First-principles data

Ir3AuBi8 (space group R-3); r2SCAN+rVV10; compression modulus 95 GPa
Y2Si2O7 (space group P2/c, no. 13); r2SCAN+rVV10; ΔHf -3.51 eV atom⁻¹
Li2ZnMo2O8 (space group R3, no. 146); r2SCAN+U; magnetic moment per atom 0.00 μB/atom
LaAgOS (space group P4/nmm, no. 129), nitrogen replacing oxygen; the study of a defect (r2SCAN+rVV10, against HSE06's band edges); defect formation energy E_f (EF at midgap, most favorable chemical potentials) 3.05 eV
SrPa2O6(051) surface (space group Immm, no. 71); r2SCAN; surface formation energy 0.93 J m⁻²
Ga3O3N(10-10) surface (space group R-3m, no. 166); r2SCAN (remark: may be polar); surface formation energy 2.34 J m⁻²
Cd2Nb2O7(011) surface (space group Ima2, no. 46); r2SCAN (remark: may be polar); surface formation energy 1.39 J m⁻²
Nb11VB23H (space group Cm, no. 8); r2SCAN; volume per atom 9.1 Å³ per atom
BeSiN2 (space group P41212); r2SCAN, averaged at 300 K, over all directions; average effective mass of holes 1.45 m₀
AgCd4Sc(BF4)4F12 (space group P-1, no. 2); HSEsol; computed VBM–CBM gap 2.06 eV
B2TeO6 (space group P-3, no. 147); r2SCAN; ΔHf -1.80 eV atom⁻¹
orthorhombic CuTe; vdW-DF3-opt2; ΔHf -0.04 eV atom⁻¹ [experiment: formation enthalpy = -6 kcal/mol, or -0.13 eV/atom (298 K)]
Ti9W2O24 (space group P21, no. 4); r2SCAN+U; D_calc 5.22 g/cm³; E_hull (compound itself excluded from the hull) 21 meV atom⁻¹
SrAl2C2 (space group I4/mmm, no. 139); HSE06; computed min. direct gap 2.17 eV; computed Eg^SOC 1.22 eV
Li2GeO3(10-1) surface (space group C2/m, no. 12); r2SCAN; ionisation energy 6.30 eV
Zr2OsPd2Tl2(001) surface (space group I4/mmm, no. 139); r2SCAN; work function Φ 4.16 eV
Sc3HfC2 (space group R-3m, no. 166); r2SCAN; ΔHf -0.65 eV atom⁻¹
WSiO5 (space group I4/m); r2SCAN+rVV10; compression modulus 76 GPa
BiSbTe4 (space group P2/m, no. 10); r2SCAN+rVV10; computed VBM–CBM gap 0.00 eV
Zn3Ta2O8 (space group C2/c, no. 15); r2SCAN; ΔHf -2.44 eV atom⁻¹
MnPt12Sn3 (space group P4/mmm, no. 123); r2SCAN; D_calc 17.86 g/cm³; E_hull (compound itself excluded from the hull) 3 meV atom⁻¹; cohesive energy 5.46 eV atom⁻¹; DOS at EF 0.50 per eV per atom
In3SbAs2 (space group Cmc21); r2SCAN+rVV10; D_calc 5.66 g/cm³; E_hull (compound itself excluded from the hull) 16 meV atom⁻¹; cohesive energy 3.10 eV atom⁻¹
AgAlBr4 (space group I-4, no. 82); HSE06; computed min. direct gap 4.61 eV
Mg2CrO5 (space group C2/m); r2SCAN; computed VBM–CBM gap 2.11 eV